Simulation summary

When the gas-phase dissociation SbCl2(OiPr) → SbCl2 + OiPr is calculated with B2GP-PLYP-D3(BJ)//ωB97X-D3(BJ) (remark: not checked against measurements), the bond dissociation energy at 0 K is 3.27 eV.
We ran r2SCAN meta-GGA on a nitrogen–nitrogen defect pair (N$_{\mathrm{O}}$–N$_{\mathrm{O}}$) in A-type La$_2$O$_3$ (charge +4, at a 4-fold site of O, Ci but nearly C2h symmetry, atom: the other of the defect's two N, with 1 N and 4 La as neighbours) and found that its highest local vibrational mode (LVM) frequency with only this atom allowed to move is 1594 cm⁻¹, its Einstein-oscillator wavenumber ν̃_E for one atom vibrating along its second-stiffest axis in an otherwise rigid lattice is 361 cm⁻¹ and its ν̃_E (softest axis, all other atoms fixed) is 143 cm⁻¹.
We ran rev-vdW-DF2 on CH3 adsorbed on Rh(111) precovered with 1.9 (MeCp) per nm² (1.57 nm² cell) and found that its d$_{min}$(C–Rh), adsorbate C to surface Rh is 2.09 Å and its carbon–hydrogen bond length in the adsorbate is 1.10 Å.
When the ligand transfer O* + CF4 → O-CF3* + F*, which hands F to a top Si atom (originally bonded to 4 O) on amorphous SiO2 with 1.4 free OH per nm² (1.45 nm² cell) is calculated with transition-state theory on r2SCAN+rVV10 (remark: not checked against measurements; a lower path may exist; one patch of a glass that a learned potential made; the site is in a strained three-membered ring; the surface is metastable, as it has a lower form), the log10 r (r in s⁻¹ per free site) from the gas phase at 1 Torr, 150 °C is -32.1, the log10 r (r in s⁻¹ per free site) from the gas phase at 1 Torr, 250 °C is -25.6, the log10 r (r in s⁻¹ per free site) from the gas phase at 1 Torr, 350 °C is -21.2, the log10 of the rate constant (s⁻¹) from the adsorbed state at 150 °C is -25.1, the log10 of the rate constant (s⁻¹) from the adsorbed state at 250 °C is -18.0 and the log10 of the rate constant (s⁻¹) from the adsorbed state at 350 °C is -13.2.
When the gas-phase abstraction Hf(N(CH3)2)3Cp + H → Hf(CH3NCH2)(N(CH3)2)2Cp + H2 is calculated with ωB97X-D3(BJ), the ΔS of reaction at 1 bar and 298 K is 9.9 J/(mol K) and the ΔZPVE from reactants to products is -6.7 kJ/mol.
We ran PBE0-D3(BJ)/SMD//B3LYP-D4 on the aqueous cleavage of the Si-Si bond of SiF3-SiH2OH (a cluster model of silicon) by F⁻ (3 further explicit waters, etchant at 1 mol/L, associative path) (remark: this method missed its lab check) and found that its effective activation Gibbs energy at 25 °C (maximum rise above the lowest preceding minimum, reactants included) is 90.9 kJ/mol and its log10 k (Eyring, per bond, k in s⁻¹, 25 °C, 1 M etchant) is -3.1.
We ran PBE0-D3(BJ) on r2SCAN+rVV10 geometries on the reaction Si-O + CH3OH → Si-OCH3 + H-O of one molecule with one Si-O bond in H-free a-SiO_xC_y with 9 at.% C (cell composition Si$_{42}$C$_{10}$O$_{64}$) (mean of representative bonds, n = 3) (remark: the same calculation in r2SCAN+rVV10 missed its lab check on reaction energies; the glass is a bond-switching model) and found that its overall reaction energy from the free gas molecule and guest-free glass to the product (negative if downhill) is 0.59 eV.
When Ag on Ge's site at the Lomer edge dislocation in Ge in Fd-3m (Burgers vector 1/2⟨110⟩, line along ⟨110⟩, glide plane (001), core structure: 5/7 ring, one defect per 16.1 Å of line) is calculated with HSE06 on r2SCAN geometries (remark: the same calculation in r2SCAN missed its lab check in Si; may be much too strong, as the cell's other dislocations add to the shear; an electronic state is unsure; the crystal between the cell's cores is strongly sheared), the E$_b$ to the dislocation (E$_b$ > 0 attractive), E$_F$ − E$_{VBM}$ = 0.05 eV is 1.02 eV and the E$_b$ to the dislocation (E$_b$ > 0 attractive), E$_F$ − E$_{VBM}$ = 0.14 eV is 1.16 eV.
When InN (P63mc) with Si on 1.39% of the In sites (4.5×10²⁰ cm⁻³) (periodic array of neutral dopants, at the undoped r2SCAN lattice, no spin-orbit coupling) is calculated with r2SCAN meta-GGA (remark: not checked against measurements), the E$_v$(doped) − E$_v$(undoped) for the lowest sublevel of the split edge is -0.296 eV, the lowest-sublevel spectral weight of the split valence band edge E$_v$ is 8 %, the energy shift upon doping of the second-lowest component of the split valence band maximum is 0.001 eV and the spectral weight w of the second-lowest-lying state split from the VB edge is 87 %.
We ran r2SCAN+rVV10 on Zr_Se defect in a free-standing 2H-WSe$_2$ monolayer (remark: such values missed their lab check) and found that its (+1/0) level relative to the valence band maximum is 0.00 eV, its (+1/0) level's depth below the conduction band minimum is 1.70 eV and its (+1/0) charge transition level relative to the vacuum level is -5.34 eV.
We ran r2SCAN+rVV10 on Li-doped polar orthorhombic Hf$_{0.5}$Zr$_{0.5}$O$_2$ (Pca2₁) with Li on 6.25% of cation sites and charge-compensating vacancies on 4.69% of O sites (unstressed, one Hf$_{15}$Zr$_{15}$Li$_2$O$_{61}$ SQS, uniform polarization inversion, SA-type oxygen displacement across the cation planes, Pbcm structure on the path) (remark: this method missed its lab check; the polar phase is strongly distorted; real films switch at far lower fields) and found that its forward-switching intrinsic E$_c$, from the steepest gradient of the energy–polarization path is 20.4 MV/cm and its intrinsic coercive field for backward switching, from the steepest slope of the energy path is 15.7 MV/cm.
When the reaction HI* → H* + I* on Mo(110) precovered with 3.6 PF3 per nm² (1.12 nm² cell) is calculated with RPBE//rev-vdW-DF2 (remark: any barrier to entering the layer is left out; the saddle is mainly another motion than the bond's breaking; the top lies below the separated reactants or products), the transition-state energy referenced to the vapour-phase reactant is -0.40 eV.
When AlH(CH$_3$)$_2$* → AlH(CH$_3$)* + CH$_3$* on Al/RuAl(100) (Al-terminated substrate, 14.9 added Al/nm²) (1.07 nm² surface supercell) is calculated with rev-vdW-DF2 (remark: this method puts whole depositions too far uphill; the layer is metastable), the reaction energy relative to isolated adsorbed species, without coadsorbate interactions is -0.09 eV.
We ran RPBE on a single Co atom adsorbed on a pseudomorphic Pt bilayer on Ru(0001) (remark: the same calculation in r2SCAN+rVV10 missed its lab check on metal adatoms; the adatom is metastable, as it's lower once it enters or rearranges the surface; the added element's arrangement is assumed) and found that its E$_{ad}$, free-atom reference (negative for exothermic adsorption) is -3.303 eV.
When an O atom (bonded to 2 In and 2 Zn at 1.93 to 2.25 Å) in amorphous In-Zn-O with In:Zn = 1:2 (defect-free, melt-quenched sample 3) is calculated with HSE06 on r2SCAN geometries (remark: such values missed their lab check; a learned potential made the glass), the ¹⁷O C_Q is -1.55 MHz.
We ran r2SCAN+rVV10 on Mg/Ti co-substituted wurtzite AlN with cation-site fractions of 8.33% Mg and 8.33% Ti ((0001)-oriented film at -2% epitaxial strain, biaxial, one Al$_{40}$Mg$_4$Ti$_4$N$_{48}$ special quasirandom structure, uniform switching through the hexagonal layered (h-BN-type) phase) (remark: not checked against measurements) and found that its polarization reversal barrier is 477.8 meV per formula unit, its ΔE between final and initial polarization states, E$_{final}$ − E$_{initial}$, with dopants kept on their original sites is 5.9 meV per formula unit and its ferroelectric polarization P$_s$ along c, half of the total reversal 2P_s is 139.4 μC/cm2.
We ran RPBE at r2SCAN's lattice on a carbon–gallium defect pair (C$_{\mathrm{As}}$–Ga$_{\mathrm{As}}$) in GaAs (charge -1, Cs symmetry, local vibrational mode: the 2nd highest of 3) (remark: the structure may be metastable in r2SCAN; may depend on the cell's size and k-points) and found that its harm. freq. is 563 cm⁻¹.
When the band of the bend of SiH bonded to three Si (4 modes per cell) beside the reacting site before the step Ge2H6(g) → GeH3* + GeH3* (at two bonded surface atoms (bare Si and bare Ge)) on otherwise H-covered Si(110) (1.3 nm² cell) is calculated with r2SCAN+rVV10, the lowest harmonic frequency in the band is 617 cm⁻¹ and the highest harmonic frequency in the band is 636 cm⁻¹.
We ran ωB97M-V/SMD//B3LYP-D4 on the aqueous cleavage of the Si-B bond of SiH2(OH)-BH3⁻ (a cluster model of boron-doped silicon) by F⁻ with NH4⁺ (extra explicit H2O: 3, etchant: 1 mol/L, preassociated, pathway: direct, no adduct) (remark: this method missed its lab check) and found that its reactant complex (RC) electronic energy relative to infinitely separated reactants is -40.3 kJ/mol, its electronic energy of the first transition state relative to the separated reactants (2 H transfers) is 74.6 kJ/mol, its electronic energy of the first intermediate relative to the separated reactants (with the bond whole) is 3.8 kJ/mol, its electronic energy of TS2 (2 H transfers) relative to the separated reactants is 25.7 kJ/mol, its electronic energy of the second intermediate relative to the separated reactants (with the bond whole) is -8.0 kJ/mol and its electronic energy of the third transition state relative to the separated reactants (Si-F forms and Si-B breaks) is 5.5 kJ/mol.
When a short-circuited Mo(110)/wurtzite Al$_{0.67}$Sc$_{0.33}$N(0001)/Mo(110) capacitor (8 cation planes thick, ordered alloy with zigzag chains of the rarer cation, bcc Mo strained to fit the film, abrupt single-domain model, with Nb in place of the metal of the electrode's first plane at its top interface, polarized away from the top interface) is calculated with PBEsol on r2SCAN+rVV10 geometries (remark: the same calculation in HSE06 missed its lab check), the electron barrier height for polarization directed away from the interface is 0.50 eV, the electron SBH at the interface on the head side of the polarization vector is 1.20 eV, the p-type SBH (polarization away from the interface) is 2.37 eV and the hole SBH at the interface on the head side of the polarization vector is 1.68 eV.
We ran GGA-PBEsol on a superlattice of alternating (100) layers of anatase TiO$_2$ and SiO$_2$ (2 and 2 cation planes in turn, stress-free, space group P2/m, the ideal anatase cell's axes, single domain at 0 K and fixed strain) (remark: the same calculation in r2SCAN+rVV10 missed its lab check) and found that its average static dielectric constant is 16.6, its out-of-plane static relative permittivity is 12.2, its ε$_a$(0) is 12.1, its static dielectric constant along b is 23.6 and its static relative permittivity along the c axis is 14.2.
When a top Ti atom (originally bonded to 4 O and 2 F) carrying 4 HCOO (the surface has 4 F fewer) on fluorinated anatase TiO$_2$(101) surface bearing 10.3 F per nm² (surface unit cell of 1.16 nm²) is calculated with r2SCAN+rVV10, the Bader charge q of the titanium atom is 2.34 e, the combined Bader charge of the ligands is -2.37 e, the displacement of the Ti atom toward the vacuum is 1.73 Å, the smallest bond length linking the titanium atom to the surface is 1.82 Å and the number of remaining Ti–surface bonds is 1.
When the ligand transfer F* + CH3COOH → CH3COO* + HF, which hands CH3COO to a top Zn atom (originally bonded to 4 F and 1 O) on fluorinated wurtzite ZnO(10-10), with 11.9 F per nm² (1.34 nm² cell) is calculated with ωB97M-V//r2SCAN+rVV10 (remark: r2SCAN+rVV10 missed its lab check on barriers; a lower path may exist; the surface is metastable, as it has a lower form), the activation energy from the adsorbed state is 0.60 eV, the transition-state energy relative to the separated reactants is -0.65 eV, the reverse barrier from the adsorbed products is 0.12 eV and the maximum energy climb along the path through desorption, from any state to a later one is 0.92 eV.
When the gas-phase oxygen transfer Ir(Me-amd)(CO)2 + N2O → IrO(Me-amd)(CO)2 + N2 (Me-amd: N,N'-dimethylacetamidinate) is calculated with PBE0-D3(BJ)//ωB97X-D3(BJ) (remark: the same calculation in ωB97M-V missed its lab check on transition metals' reaction enthalpies), the ΔH$_r$(T = 298 K) is 14.0 kJ/mol.
When an O atom (bonded to 3 In and 1 Zn; 3.25 Å from the defect) at interstitial H (charge -1; as a hydroxyl; nearest metals In at 2.6 Å, Zn at 2.6 Å, In at 2.6 Å, In at 2.9 Å and Zn at 2.9 Å) in amorphous In-Zn-O with In:Zn = 1:1 is calculated with r2SCAN meta-GGA (remark: such values missed their lab check; a learned potential made the glass; metals trap two of the electrons, and in HSE06 such forms are almost never as stable as charge +1; includes a lasting rearrangement of the glass), the ¹⁷O C_Q is 3.24 MHz and the quadrupolar asymmetry parameter η$_Q$ is 0.09.
When the splitting of surface-bound ScI$_3$ into surface-bound ScI$_2$ and I on the Al/Sc-terminated (111) face of Al$_3$Sc already carrying 16.4 adsorbed aluminum atoms per square nanometer (1.16 nm² surface supercell) is calculated with rev-vdW-DF2 (remark: this method missed its lab check on clean surfaces' barriers; the surface itself rearranges; the barrier may be too high, as the path starts above the reactants' lowest state; the saddle has no imaginary mode on a rigid slab; the saddle is mainly another motion than the bond's breaking), the forward activation barrier from the adsorbed reactant is 0.81 eV.
We ran HSE06 hybrid DFT on a missing In atom near the Al$_2$O$_3$/InP(001) interface, In-terminated on the InP side (0.2 Å from interface 1 toward the InP bulk, top cation-terminated (001) InP/Al$_2$O$_3$ boundary, bonds to 3 O + 2 P) (remark: one site in one model) and found that its net spin magnetic moment in charge state -3 is 0.00 Bohr magnetons and its R$_{min}$(O-O) across the vacancy (charge -3) is 2.93 Å.
We ran TASK on r2SCAN+rVV10 geometries on a shorted capacitor of polar (Pca21) ZrO2 (001) between Mo(110) electrodes (8 cation planes thick, bcc Mo strained to fit the film, abrupt single-domain model, polarization counted from cubic fluorite, with 1/2 N added for each outermost cation at its top interface) (remark: not checked against measurements; such voltages were far off in lab checks, mostly with the wrong sign) and found that its built-in potential at zero displacement field (top minus bottom electron barrier) is -0.27 V.
When a suspended (001)-oriented film, 1.11 nm in thickness, of NiSi in Pnma, No. 62 (16 atomic layers, Si termination top and bottom, bulk-truncated d$_{12}$(Si–Ni) = 0.59 Å, ordered N adatoms (5.9 nm⁻²) on the top face only) is calculated with RPBE on rescaled r2SCAN geometries (remark: this method missed its lab check on elements' work functions), the average work function of the top and bottom surfaces is 4.60 eV.
When gaseous Cr(CO)5(N2)⁺ (doublet, cation of: pentacarbonyl(dinitrogen)chromium) is calculated with ωB97X-D3(BJ), the maximum bond angle θ(C-Cr-N) is 180 deg.
We ran transition-state theory on r2SCAN+rVV10 on one NH3 molecule in amorphous GeS2 (at one cell's bottleneck, in a ring of 11 Ge and 11 S atoms, centred 2.4 Å from the nearest atom of the undisturbed glass, closest contact H to S 2.24 Å) (remark: not checked against measurements; a learned potential made the glass; may hold only below about 10^-7 Pa; the barrier is only a lower bound for its path; a lower path may be missing; uncertain by an order of magnitude or more; a real film may be far more permeable) and found that its log10 P at 25 °C for that cell (dilute-gas permeability P in mol/(m·s·Pa)) is -22.2.
We ran HSE06 hybrid DFT on a carbon–carbon defect pair (C$_{\mathrm{N}}$–C$_{\mathrm{N}}$) in BN in F$\bar{4}$3m, No. 216 (minimum-energy configuration at every charge state) (remark: not checked against measurements) and found that its relaxation volume (charge state -1, electron reservoir at the VBM) is 3.9 Å3, its relaxation volume ΔV$_{rel}$ of the -1 charge state, Fermi energy at the conduction band edge is 3.4 Å3, its minimum dE_f/dε over defect orientations for biaxial tensile strain in the (001) plane, q = -1, E$_F$ at the VBM is -191 meV/%, its upper bound over defect orientations of the formation energy change per unit tensile biaxial strain in the (001) plane, charge -1, Fermi level at VBM is -76 meV/%, its strain sensitivity of the defect formation energy under [110] uniaxial tensile stress, signed minimum over orientations (q = -1, Fermi level at VBM) is -97 meV/% and its formation energy change per unit tensile strain under [110] uniaxial stress, highest value over orientations, q = -1, E$_F$ at the valence band maximum is 12 meV/%.